Relaxed structures from a DFT study of these cases:
- an O vacancy with added H near the interface of monoclinic HfO2(001) on amorphous SiO2
- an O vacancy near the interface of monoclinic HfO2(001) on amorphous SiO2

They can include metastable forms and reference structures, such as a clean host or a free molecule. Learned potentials proposed many of the starting structures, and made any amorphous part.

A periodic cell (HHf50O177Si39, charge +2, net moment 1 μB), relaxed in HSE06:
267
Lattice="11.4649 0 0 0.1224 11.5557 0 0 0 26.6217" pbc="T T T"
O 10.503 1.844 0.115
O 0.547 4.085 0.052
O 2.898 8.641 0.099
O 7.963 8.846 0.116
O 3.465 11.329 0.105
O 1.187 6.747 0.211
O 6.172 4.146 0.312
O 2.806 2.304 0.514
O 9.662 5.304 0.537
O 0.612 9.321 0.511
O 7.473 0.278 0.613
Hf 5.712 11.411 0.652
O 5.473 7.029 0.768
Hf 3.564 6.785 0.956
Hf 10.024 9.021 0.973
Hf 0.801 2.24 1.214
Hf 7.774 4.496 1.246
Hf 9.14 0.796 1.403
Hf 4.738 3.189 1.368
Hf 0.148 5.595 1.576
Hf 2.425 10.104 1.552
Hf 6.842 8.007 1.674
O 1.218 0.324 1.795
O 8.328 2.695 1.831
O 3.646 4.904 1.779
O 5.879 9.752 1.907
O 10.657 7.365 2.024
O 5.488 1.463 2.361
O 10.146 10.703 2.417
O 0.928 3.787 2.542
O 7.766 6.178 2.467
O 3.306 8.371 2.583
O 10.842 1.756 2.74
O 8.638 8.677 2.738
O 6.328 4.033 2.832
O 1.702 6.28 2.821
O 3.866 10.965 2.812
O 3.553 2.848 3.229
O 10.344 5.121 3.235
O 8.148 0.555 3.286
O 1.254 9.737 3.27
O 5.905 7.587 3.494
Hf 0.23 0.002 3.644
Hf 7.16 2.295 3.675
Hf 2.649 4.621 3.678
Hf 9.519 6.972 3.708
Hf 4.861 9.354 3.748
Hf 3.991 1.06 4.027
Hf 10.878 3.358 4.14
Hf 1.789 7.94 4.121
Hf 8.688 10.31 4.1
Hf 6.341 5.7 4.162
O 1.958 0.779 4.432
O 8.875 3.03 4.526
O 4.346 5.395 4.493
O 6.685 10.011 4.499
O 11.25 7.557 4.592
O 5.88 1.315 5.049
O 1.321 3.637 5.101
O 8.233 5.933 5.124
O 10.564 10.551 5.071
O 3.664 8.247 5.174
O 11.164 1.463 5.329
O 6.621 3.777 5.394
O 2.087 6.081 5.413
O 8.982 8.388 5.404
O 4.411 10.713 5.382
O 3.617 2.054 5.913
O 1.391 8.998 5.92
O 8.304 11.327 5.936
O 10.519 4.398 5.956
O 5.983 6.623 6.056
Hf 1.613 1.743 6.259
Hf 8.506 4.059 6.325
Hf 10.886 8.64 6.339
Hf 6.318 10.964 6.303
Hf 3.959 6.367 6.356
Hf 9.931 0.424 6.71
Hf 5.343 2.742 6.708
Hf 3.14 9.652 6.744
Hf 0.794 5.083 6.755
Hf 7.721 7.365 6.789
O 4.388 4.527 7.139
O 2.19 11.456 7.078
O 9.019 2.247 7.178
O 6.788 9.162 7.187
O 11.352 6.88 7.266
O 6.239 1.052 7.688
O 1.663 3.381 7.708
O 10.907 10.291 7.683
O 8.596 5.675 7.768
O 4.039 7.966 7.79
O 0.132 1.3 7.904
O 7.053 3.627 7.985
O 2.472 5.933 8.024
O 4.822 10.508 7.988
O 9.384 8.207 8.093
O 2.01 9.28 8.504
O 8.839 0.062 8.565
O 4.302 2.412 8.571
O 11.157 4.73 8.61
O 6.683 7.044 8.682
Hf 1.113 11.096 8.839
Hf 7.923 1.865 8.899
Hf 3.352 4.209 8.928
Hf 5.704 8.811 8.98
Hf 10.267 6.528 9.057
Hf 4.738 0.576 9.309
Hf 0.155 2.907 9.306
Hf 7.136 5.21 9.377
Hf 2.536 7.545 9.42
Hf 9.401 9.834 9.411
O 2.745 0.184 9.731
O 5.138 4.915 9.814
O 9.656 2.38 9.938
O 7.437 9.453 9.908
O 0.55 7.131 9.985
O 6.628 0.813 10.294
O 2.026 3.143 10.279
O 11.279 10.126 10.287
O 0.473 1.024 10.397
O 8.975 5.4 10.386
O 4.423 7.745 10.409
O 7.359 3.305 10.525
O 2.858 5.57 10.588
O 5.163 10.186 10.622
O 9.748 7.938 10.822
O 4.35 1.546 11.122
O 2.151 8.855 11.092
O 11.267 3.862 11.223
O 9.037 10.931 11.249
Hf 2.319 1.317 11.425
O 6.749 6.245 11.508
Hf 9.231 3.674 11.563
Hf 4.757 5.904 11.571
Hf 10.669 0.205 11.746
Hf 0.203 8.275 11.703
Hf 7.111 10.448 11.707
Hf 6.169 2.193 11.802
Hf 1.561 4.592 11.983
Hf 3.849 9.389 11.981
O 5.093 3.893 12.406
Hf 8.453 7.038 12.37
O 1.527 6.829 12.508
O 2.803 11.087 12.491
O 7.811 8.906 12.72
O 2.608 2.934 12.796
O 7.241 0.688 12.921
O 0.819 0.853 12.881
O 9.682 1.671 12.868
O 11.514 10.156 12.851
O 7.677 3.101 13.037
O 9.404 5.077 13.013
O 4.084 7.598 12.981
O 5.392 10.57 13.133
O 3.328 5.299 13.191
O 10.551 7.191 13.248
Si 4.044 3.247 13.499
Si 1.442 10.906 13.512
O 4.856 1.715 13.602
O 0.493 4.813 13.621
Si 2.768 6.782 13.556
Si 8.275 1.739 13.68
Si 10.639 5.651 13.927
O 2.088 9.292 13.871
Si 5.023 0.172 14.252
O 7.987 6.787 14.362
H 8.641 9.159 14.397
O 4.01 3.659 15.012
O 3.819 11.358 15.045
O 2.34 7.109 15.084
O 1.322 11.33 15.126
O 8.207 1.68 15.297
Si 1.753 8.603 15.329
O 8.945 8.964 15.326
O 6.131 0.253 15.408
O 10.411 5.413 15.513
O 0.149 8.646 15.599
Si 8.117 7.456 15.78
Si 10.44 9.739 15.845
Si 2.633 11.047 16.067
Si 6.89 1.391 16.266
O 6.738 7.865 16.435
O 6.01 2.74 16.456
Si 4.621 3.589 16.49
O 2.527 9.465 16.451
O 4.813 5.128 16.906
O 9.02 6.876 16.976
Si 10.259 5.819 17.07
O 2.707 0.332 17.386
O 3.47 2.892 17.359
O 10.23 10.06 17.384
O 0.115 6.59 17.581
O 4.531 7.7 17.646
O 7.204 0.767 17.714
Si 6.02 8.332 17.808
O 6.271 9.918 17.85
Si 4.159 6.148 17.985
O 2.577 5.952 18.098
Si 2.893 1.688 18.243
O 9.981 4.638 18.166
Si 7.045 11.055 18.718
O 1.419 2.013 18.769
Si 1.167 6.3 18.783
Si 10.107 10.504 18.956
O 10.804 0.32 19.157
O 6.601 7.734 19.199
O 8.518 10.622 19.255
O 3.977 1.455 19.384
O 4.872 5.753 19.369
Si 10.631 4.319 19.662
O 0.607 5.062 19.657
O 1.311 7.612 19.687
Si 0.289 1.473 19.793
O 10.789 9.357 19.858
O 6.035 11.334 19.94
O 10.797 2.751 19.998
Si 6.093 6.495 20.113
O 7.331 5.503 20.313
O 1.845 10.048 20.432
Si 0.736 8.863 20.502
Si 4.784 0.75 20.581
O 9.739 4.887 20.877
O 1.071 0.913 21.113
O 5.679 1.841 21.338
O 3.625 0.03 21.484
Si 8.278 5.013 21.529
Si 2.159 11.21 21.532
O 5.482 6.912 21.557
O 5.199 4.282 21.989
O 7.692 3.578 22.067
O 0.512 8.473 22.056
Si 6.174 3.028 22.292
Si 5.027 5.767 22.612
O 8.274 6.154 22.697
O 1.699 10.605 22.982
O 3.533 5.886 23.143
Si 0.744 9.332 23.408
O 6.003 2.417 23.792
O 5.993 5.858 23.903
Si 7.404 6.597 24.006
O 10.784 9.808 23.973
O 10.148 0.698 24.341
O 7.16 8.167 24.256
O 11.237 2.983 24.421
O 1.719 4.655 24.354
O 8.292 10.424 24.508
O 3.513 1.413 24.579
Si 3.221 5.161 24.565
O 1.358 8.421 24.594
O 10.729 5.504 24.764
Si 9.819 10.77 24.813
Si 4.8 2.405 24.852
O 4.157 3.874 24.894
Si 0.342 4.354 25.063
Si 11.1 1.616 25.216
O 8.164 6.021 25.32
Si 7.299 9.409 25.294
O 1.135 1.089 25.705
O 3.451 6.167 25.75
O 5.962 10.18 25.721
Si 9.704 6.212 25.783
Si 2.776 1.095 25.985
O 10.16 7.717 26.026
Si 1.399 8.224 26.19
O 5.225 1.822 26.33
O 9.985 10.771 26.434

A periodic cell (HHf50O177Si39, charge +2, net moment 1 μB), relaxed in HSE06:
267
Lattice="11.4649 0 0 0.1224 11.5557 0 0 0 26.6217" pbc="T T T"
O 10.496 1.829 0.112
O 0.523 4.074 0.054
O 2.893 8.631 0.103
O 7.948 8.831 0.103
O 3.454 11.32 0.096
O 1.187 6.73 0.222
O 6.17 4.137 0.308
O 2.798 2.294 0.513
O 9.636 5.303 0.514
O 0.604 9.304 0.515
O 7.467 0.259 0.622
Hf 5.703 11.401 0.647
O 5.467 7.006 0.772
Hf 3.557 6.773 0.952
Hf 10.012 9.01 0.965
Hf 0.793 2.229 1.211
Hf 7.769 4.486 1.244
Hf 9.135 0.784 1.403
Hf 4.732 3.182 1.365
Hf 2.416 10.096 1.549
Hf 0.132 5.582 1.572
Hf 6.832 7.998 1.667
O 1.204 0.311 1.788
O 8.32 2.684 1.828
O 3.629 4.892 1.771
O 5.857 9.734 1.89
O 10.642 7.352 2.016
O 5.481 1.455 2.361
O 10.139 10.691 2.416
O 0.916 3.776 2.539
O 7.755 6.169 2.464
O 3.295 8.357 2.583
O 10.833 1.745 2.738
O 8.626 8.67 2.728
O 6.316 4.024 2.826
O 1.683 6.268 2.823
O 3.857 10.959 2.8
O 3.548 2.842 3.227
O 10.324 5.107 3.223
O 8.15 0.551 3.291
O 1.25 9.73 3.273
O 5.904 7.584 3.497
Hf 0.343 11.548 3.643
Hf 7.151 2.287 3.669
Hf 2.636 4.611 3.674
Hf 9.505 6.963 3.699
Hf 4.848 9.345 3.738
Hf 3.98 1.05 4.019
Hf 10.868 3.348 4.136
Hf 1.778 7.928 4.118
Hf 8.681 10.301 4.096
Hf 6.329 5.69 4.155
O 1.946 0.78 4.421
O 8.866 3.023 4.523
O 4.332 5.396 4.48
O 6.672 10.027 4.473
O 11.236 7.547 4.586
O 5.871 1.309 5.045
O 1.31 3.629 5.097
O 8.222 5.926 5.117
O 10.557 10.542 5.071
O 3.654 8.24 5.171
O 11.154 1.457 5.333
O 6.611 3.771 5.383
O 2.076 6.072 5.412
O 8.967 8.382 5.39
O 4.391 10.707 5.364
O 3.608 2.037 5.911
O 10.508 4.398 5.946
O 1.38 8.977 5.924
O 8.296 11.31 5.944
O 5.972 6.596 6.057
Hf 1.604 1.735 6.257
Hf 8.496 4.055 6.318
Hf 3.947 6.362 6.348
Hf 10.872 8.631 6.331
Hf 6.3 10.965 6.282
Hf 9.92 0.42 6.712
Hf 5.334 2.742 6.699
Hf 0.782 5.072 6.75
Hf 3.125 9.647 6.736
Hf 7.71 7.357 6.773
O 4.364 4.519 7.122
O 6.741 9.139 7.127
O 2.154 11.437 7.058
O 9.015 2.248 7.175
O 11.344 6.874 7.264
O 6.232 1.05 7.68
O 1.65 3.372 7.7
O 10.896 10.28 7.683
O 8.59 5.672 7.76
O 4.024 7.957 7.786
O 0.121 1.292 7.918
O 7.042 3.627 7.972
O 2.46 5.926 8.03
O 4.803 10.518 7.954
O 9.371 8.204 8.073
O 2.012 9.279 8.521
O 8.863 0.082 8.579
O 4.3 2.421 8.558
O 11.143 4.717 8.601
O 6.694 7.058 8.686
Hf 1.097 11.091 8.843
Hf 7.916 1.87 8.896
Hf 3.338 4.205 8.921
Hf 5.702 8.82 8.94
Hf 10.251 6.52 9.043
Hf 4.731 0.581 9.281
Hf 0.131 2.898 9.305
Hf 7.131 5.21 9.373
Hf 2.538 7.536 9.421
Hf 9.401 9.825 9.395
O 2.724 0.236 9.68
O 5.123 4.926 9.789
O 7.411 9.571 9.779
O 9.639 2.376 9.953
O 0.549 7.086 9.994
O 6.612 0.833 10.287
O 2.005 3.145 10.263
O 11.284 10.114 10.288
O 0.45 1.017 10.44
O 8.989 5.378 10.358
O 4.441 7.754 10.408
O 7.337 3.316 10.511
O 2.861 5.569 10.61
O 5.13 10.206 10.568
O 9.73 7.946 10.8
O 4.331 1.563 11.092
O 2.159 8.796 11.118
O 11.251 3.86 11.221
O 9.035 10.874 11.28
Hf 2.321 1.331 11.4
O 6.767 6.14 11.49
Hf 9.207 3.702 11.552
Hf 4.779 5.894 11.561
Hf 7.057 10.477 11.64
Hf 0.181 8.225 11.684
Hf 10.648 0.163 11.772
Hf 6.145 2.213 11.799
Hf 3.895 9.339 11.943
Hf 1.527 4.599 11.973
O 5.088 3.922 12.417
Hf 8.401 7.063 12.419
O 7.457 8.777 12.443
O 2.778 11.038 12.364
O 1.541 6.813 12.568
O 2.58 2.944 12.77
O 11.559 10.107 12.832
O 7.186 0.678 12.924
O 9.679 1.577 12.934
O 0.839 0.822 12.954
O 7.688 3.069 13.01
O 9.383 5.036 13.048
O 4.093 7.549 12.975
O 5.332 10.607 13.094
O 10.545 7.159 13.202
O 3.331 5.239 13.26
Si 1.483 10.85 13.413
Si 3.987 3.339 13.504
O 4.839 1.77 13.56
O 0.474 4.787 13.617
Si 2.794 6.742 13.59
Si 8.246 1.702 13.683
Si 10.622 5.636 13.936
O 2.147 9.391 13.973
Si 5.006 0.234 14.193
O 8.045 6.893 14.374
O 3.734 11.448 14.929
O 3.884 3.537 15.065
O 2.421 7.152 15.111
H 0.786 0.737 15.204
O 1.308 11.412 15.188
O 8.144 1.683 15.298
O 6.027 0.299 15.424
Si 1.794 8.619 15.387
O 10.465 5.428 15.529
O 0.222 8.643 15.663
O 9.036 8.85 15.81
Si 8.147 7.482 15.858
Si 10.412 9.644 15.982
Si 2.751 11.091 16.114
Si 6.83 1.418 16.271
O 6.686 7.817 16.419
O 5.972 2.786 16.469
Si 4.576 3.625 16.51
O 2.57 9.541 16.48
O 4.725 5.196 16.803
O 8.799 6.543 17.023
Si 10.187 5.73 17.1
O 2.812 0.444 17.363
O 3.487 2.995 17.51
O 10.58 10.252 17.464
O 4.473 7.749 17.628
O 7.151 0.785 17.71
O 11.424 6.625 17.656
Si 5.994 8.326 17.775
O 6.257 9.915 17.824
Si 4.086 6.194 17.922
O 2.494 6.026 18.017
O 10.075 4.489 18.167
Si 2.941 1.743 18.338
Si 7.06 11.036 18.683
O 1.443 1.964 18.838
Si 1.108 6.361 18.772
Si 10.174 10.562 19.006
O 8.557 10.612 19.147
O 6.543 7.726 19.181
O 4.809 5.742 19.288
O 10.781 0.39 19.389
O 4.017 1.43 19.454
O 1.316 7.683 19.649
Si 10.678 4.327 19.702
O 0.623 5.13 19.696
Si 0.348 1.498 19.946
O 10.784 9.397 19.942
O 6.087 11.294 19.945
Si 6.029 6.468 20.059
O 10.922 2.811 20.181
O 7.263 5.47 20.276
Si 0.749 8.896 20.523
O 1.859 10.086 20.463
Si 4.854 0.702 20.622
O 9.704 4.936 20.832
O 1.185 0.949 21.232
O 5.757 1.792 21.369
Si 8.245 5.038 21.487
O 5.409 6.866 21.506
O 3.829 11.53 21.534
Si 2.23 11.198 21.596
O 5.175 4.233 21.977
O 7.695 3.606 22.073
O 0.562 8.46 22.069
Si 6.193 3.018 22.302
Si 4.999 5.729 22.582
O 8.241 6.2 22.635
O 1.762 10.571 23.033
O 3.513 5.845 23.135
Si 0.776 9.311 23.425
O 6.016 2.424 23.81
O 5.983 5.845 23.858
Si 7.383 6.606 23.962
O 10.814 9.805 23.975
O 7.118 8.167 24.24
O 10.142 0.685 24.336
O 11.213 2.978 24.421
O 1.719 4.62 24.373
O 8.305 10.394 24.494
O 3.516 1.413 24.578
Si 3.217 5.145 24.57
O 1.36 8.38 24.606
O 10.735 5.506 24.755
Si 9.827 10.752 24.806
Si 4.806 2.402 24.859
O 4.162 3.869 24.917
Si 0.33 4.343 25.063
Si 11.089 1.607 25.211
O 8.164 6.024 25.261
Si 7.291 9.401 25.28
O 1.129 1.088 25.696
O 3.445 6.17 25.739
O 5.963 10.19 25.705
Si 9.691 6.21 25.757
Si 2.77 1.09 25.978
O 10.152 7.713 26.016
Si 1.395 8.206 26.2
O 5.223 1.812 26.335
O 9.981 10.757 26.429

A periodic cell (HHf50O177Si39, net moment 1 μB), relaxed in HSE06:
267
Lattice="11.4649 0 0 0.1224 11.5557 0 0 0 26.6217" pbc="T T T"
O 10.512 1.835 0.132
O 0.527 4.083 0.077
O 2.903 8.642 0.128
O 7.958 8.826 0.104
O 3.476 11.335 0.106
O 1.187 6.743 0.234
O 6.214 4.152 0.32
O 2.817 2.31 0.528
O 9.643 5.326 0.5
O 0.616 9.322 0.541
O 7.488 0.27 0.628
Hf 5.725 11.416 0.676
O 5.462 7.027 0.801
Hf 3.554 6.787 1.013
Hf 10.024 9.022 0.99
Hf 0.811 2.242 1.236
Hf 7.804 4.495 1.271
Hf 9.153 0.794 1.429
Hf 4.772 3.197 1.387
Hf 0.15 5.595 1.594
Hf 2.444 10.115 1.577
Hf 6.846 8.004 1.686
O 1.23 0.328 1.794
O 8.355 2.694 1.84
O 3.665 4.893 1.782
O 5.891 9.753 1.903
O 10.657 7.362 2.016
O 5.51 1.462 2.362
O 10.165 10.703 2.426
O 7.777 6.186 2.469
O 0.947 3.791 2.555
O 3.325 8.381 2.598
O 10.858 1.759 2.749
O 8.648 8.686 2.735
O 6.346 4.032 2.841
O 1.734 6.289 2.805
O 3.893 10.979 2.809
O 3.598 2.866 3.248
O 10.349 5.126 3.225
O 8.175 0.568 3.301
O 1.287 9.757 3.292
O 5.936 7.608 3.511
Hf 0.254 0.019 3.67
Hf 7.19 2.309 3.705
Hf 2.671 4.631 3.698
Hf 9.534 6.99 3.726
Hf 4.887 9.373 3.767
Hf 4.019 1.071 4.049
Hf 1.812 7.947 4.145
Hf 8.71 10.317 4.124
Hf 10.902 3.367 4.162
Hf 6.365 5.709 4.18
O 1.983 0.817 4.413
O 8.9 3.046 4.526
O 4.368 5.424 4.475
O 6.705 10.046 4.491
O 11.267 7.583 4.578
O 5.914 1.339 5.06
O 1.352 3.654 5.104
O 8.261 5.957 5.111
O 10.595 10.57 5.076
O 3.689 8.274 5.168
O 11.192 1.484 5.335
O 6.655 3.803 5.399
O 2.111 6.098 5.398
O 9.005 8.417 5.395
O 4.437 10.742 5.378
O 3.652 2.049 5.933
O 10.544 4.419 5.941
O 1.418 8.986 5.937
O 8.333 11.333 5.948
O 6.008 6.624 6.057
Hf 1.643 1.758 6.28
Hf 6.339 10.991 6.326
Hf 8.534 4.083 6.351
Hf 3.979 6.388 6.367
Hf 10.907 8.667 6.359
Hf 9.956 0.445 6.74
Hf 5.377 2.771 6.737
Hf 0.824 5.086 6.776
Hf 7.737 7.398 6.798
Hf 3.164 9.678 6.759
O 2.174 11.458 7.026
O 4.41 4.545 7.109
O 9.039 2.266 7.17
O 11.381 6.896 7.239
O 6.788 9.184 7.15
O 6.283 1.068 7.711
O 1.704 3.379 7.7
O 8.608 5.704 7.735
O 10.942 10.315 7.684
O 4.067 7.986 7.758
O 0.158 1.322 7.914
O 7.09 3.647 7.994
O 2.502 5.934 8.005
O 4.845 10.553 7.984
O 9.422 8.244 8.082
O 2.088 9.341 8.526
O 8.888 0.106 8.576
O 4.395 2.481 8.587
O 11.182 4.724 8.577
O 6.736 7.115 8.673
Hf 7.966 1.905 8.936
Hf 1.168 11.153 8.869
Hf 3.398 4.245 8.955
Hf 5.716 8.865 9
Hf 10.327 6.567 9.057
Hf 4.793 0.629 9.341
Hf 0.214 2.907 9.332
Hf 7.147 5.271 9.379
Hf 2.575 7.558 9.427
Hf 9.436 9.86 9.437
O 2.794 0.406 9.586
O 5.17 4.979 9.768
O 7.448 9.591 9.835
O 9.686 2.459 9.907
O 0.59 7.074 9.958
O 11.351 10.116 10.248
O 2.056 3.217 10.266
O 9.026 5.466 10.309
O 4.49 7.767 10.335
O 6.712 0.889 10.362
O 0.521 0.991 10.452
O 7.365 3.407 10.568
O 2.93 5.61 10.602
O 5.159 10.262 10.635
O 9.78 7.973 10.827
O 4.443 1.623 11.14
O 2.172 8.729 11.06
O 11.298 3.946 11.179
O 9.091 10.99 11.278
Hf 9.289 3.824 11.446
O 6.836 6.237 11.446
Hf 2.38 1.343 11.463
Hf 4.823 6.006 11.571
Hf 7.068 10.507 11.696
Hf 0.262 8.195 11.795
Hf 6.245 2.239 11.895
Hf 10.959 11.397 11.856
Hf 1.599 4.637 12.003
Hf 3.743 9.512 12.047
O 2.666 11.121 12.15
Hf 8.441 7.119 12.444
O 5.28 4.044 12.474
O 7.548 8.861 12.536
O 1.569 6.685 12.563
O 2.718 3.032 12.757
O 11.328 9.832 12.842
O 0.613 1.298 12.908
O 8.238 2.697 12.89
O 4.233 7.566 12.901
O 9.33 5.043 13.042
O 7.239 0.543 13.077
O 5.199 10.733 13.194
O 3.422 5.33 13.263
O 10.56 7.088 13.258
Si 4.058 3.6 13.513
O 5.003 1.948 13.606
O 0.428 4.668 13.61
Si 2.833 6.984 13.595
O 2.271 8.795 13.633
O 9.881 0.846 13.854
Si 8.337 1.427 13.894
Si 10.61 5.564 13.934
Si 4.795 0.409 14.221
Si 11.443 1.395 14.391
O 7.946 6.855 14.371
O 3.241 0.39 14.661
O 3.888 3.628 15.091
O 2.502 7.103 15.22
Si 1.834 8.625 15.203
H 10.192 10.546 15.169
O 0.755 0.406 15.431
O 7.906 1.706 15.419
O 10.426 5.339 15.527
O 5.678 0.38 15.576
O 0.282 8.591 15.609
Si 2.387 11.457 15.835
Si 8.057 7.312 15.896
O 9.115 8.526 16.012
O 2.47 9.855 16.03
Si 10.425 9.436 16.066
Si 6.594 1.449 16.374
O 6.624 7.775 16.455
O 5.845 2.859 16.648
Si 4.459 3.704 16.578
O 4.625 5.27 16.889
O 8.57 6.204 16.99
Si 10.052 5.579 17.081
O 2.768 0.519 17.212
O 3.334 3.088 17.55
O 4.357 7.828 17.636
O 10.603 10.015 17.568
O 11.187 6.575 17.698
O 7.006 0.802 17.786
Si 5.902 8.339 17.767
O 6.198 9.917 17.821
Si 3.927 6.284 17.941
O 2.335 6.104 18.005
O 10.035 4.313 18.125
Si 2.859 1.728 18.261
Si 6.984 11.021 18.704
Si 0.933 6.351 18.756
O 1.385 1.912 18.856
Si 10.114 10.497 19.024
O 8.494 10.596 19.119
O 6.434 7.747 19.189
O 10.711 0.353 19.338
O 3.967 1.361 19.349
O 4.602 5.864 19.354
Si 10.604 4.243 19.671
O 0.528 5.08 19.674
O 1.109 7.659 19.66
Si 0.276 1.441 19.93
O 6.037 11.254 19.999
Si 5.899 6.504 20.067
O 10.658 9.432 20.116
O 10.858 2.753 20.218
O 7.114 5.466 20.242
O 1.788 10.024 20.48
Si 4.771 0.694 20.568
Si 0.64 8.871 20.579
O 9.585 4.901 20.736
O 1.082 0.885 21.235
O 5.623 1.833 21.311
Si 8.142 5.032 21.414
O 3.749 11.534 21.495
O 5.368 6.904 21.55
Si 2.164 11.164 21.582
O 7.609 3.599 22.012
O 5.104 4.265 22.008
O 0.539 8.412 22.127
Si 6.107 3.022 22.265
Si 4.971 5.761 22.622
O 8.187 6.198 22.563
O 1.745 10.549 23.039
O 3.498 5.893 23.202
Si 0.766 9.296 23.456
O 5.985 2.403 23.769
O 5.986 5.864 23.876
Si 7.393 6.622 23.927
O 10.808 9.803 23.999
O 7.136 8.184 24.225
O 10.159 0.691 24.353
O 11.204 2.992 24.446
O 1.749 4.577 24.408
O 8.309 10.411 24.509
O 3.516 1.432 24.594
Si 3.228 5.151 24.622
O 1.37 8.388 24.638
O 10.785 5.535 24.762
Si 9.832 10.761 24.828
Si 4.814 2.408 24.865
O 4.201 3.888 24.932
Si 0.345 4.347 25.087
Si 11.101 1.615 25.233
O 8.216 6.041 25.194
Si 7.298 9.407 25.29
O 1.144 1.102 25.705
Si 9.719 6.236 25.749
O 5.973 10.197 25.72
O 3.44 6.163 25.799
Si 2.783 1.105 26
O 10.169 7.739 26.018
Si 1.405 8.221 26.233
O 5.25 1.827 26.335
O 9.991 10.766 26.445
